Formula & Case & Theory & Remark & Result \\
\hline
SiCl4 adsorbed on bare wurtzite ZnO(10-10) & coverage 0.75 per nm², intact & r2SCAN+rVV10 & not checked against measurements; at best metastable, as a reacted form is lower in r2SCAN+rVV10 & adsorbate binding energy Eb (more negative = stronger binding) -0.72 eV \\
4H-silicon carbide & fluorine–nitrogen complex (F_C–N_i), 4H polytype, charge +1, spin 1/2, on the hexagonal site of C, about Cs symmetry, nucleus: Si with 4 C at 1.88 Å, 4.26 Å from the atom with the most spin & PBEsol on HSE06 geometries & a lower, rearranged state exists; the isotropic part lacks core polarization & isotropic HFCC of ²⁹Si -11.0 MHz; b(²⁹Si) (A∥ = a + 2b) -4.12 MHz \\
fluorine-covered α-cristobalite SiO2(101) at 4.9 F atoms/nm² & etch step (*O)SiF3 + H2O(g) → *OH + SiF3(OH)(g) (H2O breaking the last Si-O back bond; once the site has reacted with 2 HF), periodic slab with a lateral area of 1.63 nm² & r2SCAN+rVV10 & - & highest occupied orbital energy ε_HOMO of the slab relative to E_vac (post-step, any volatile product removed) -8.83 eV; vacuum-aligned lowest unoccupied level of the product slab, free of gaseous products -2.01 eV; change in perpendicular dipole moment per cell from the starting surface to the end of the step (positive towards the vacuum, any evolved gas removed) 0.28 e Å \\
bare monoclinic HfO2(-111) & surface Hf atom (bonded to 6 O, and to Cl of the adsorbate; 0.9 Å below the adsorbate-free surface's top heavy atom) beside the adsorbed product of the step MoO2Cl2 → MoO2Cl* + Cl*, coverage 0.76 per nm² & HSE06 ΔSCF on r2SCAN+rVV10 geometries & its lab check passed, but had no case like this; its calibration, in a metal, may not carry over; the product may have lower forms; less sure for a transition metal in a compound & Hf 4f7/2 binding energy (referenced to the vacuum level of the adsorbate-free surface, calibrated to one measured line) 22.06 eV \\
step with initial state cyclo[CCCHCHCH]* and final state CCHCHCHC* on Ru (10-11) & - & r2SCAN+rVV10//rev-vdW-DF2 & not checked against measurements & ΔrE for separately adsorbed species -1.11 eV \\
gas-phase reaction Ga(vinyl)3 → GaH(vinyl)2 + C2H2 & - & transition-state theory on ωB97M(2)//PBE0-D3(BJ) & not checked against measurements & log10 k∞ (s⁻¹) at 200 °C -11.1; log10 k∞ (s⁻¹) at 300 °C -6.7; log10 k∞ (s⁻¹) at 400 °C -3.5 \\
isolated neutral Na–Sr diatomic system & lowest state identified, negative values mean the strontium end is negative & scalar-relativistic r2SCAN & - & dipole moment with the atoms 1.1 Å apart 2.27 D; dipole moment with the atoms 1.2 Å apart 2.29 D; dipole moment with the atoms 1.3 Å apart 2.29 D; dipole moment with the atoms 1.4 Å apart 3.06 D; dipole moment with the atoms 1.5 Å apart 2.75 D; dipole moment with the atoms 1.6 Å apart 2.38 D \\
an extra Li atom in amorphous SiO2 & charge +1, Fermi level at mid-gap, mean over cells' lowest sites & PBEsol on r2SCAN geometries & not checked against measurements; a learned potential made the glass & solution energy with respect to elemental bulk Li -1.70 eV; solution energy (atomic Li reference) -3.38 eV \\